According to DFT (r2SCAN), YbTaF7 [P21/m] has an electron effective mass in a direction tilted 11 degrees from the perpendicular to the ab plane of 8.0 m0, an electron effective mass at 11° from the a axis of 15 m0 and an electron mass parallel to the b-axis of 25 m0.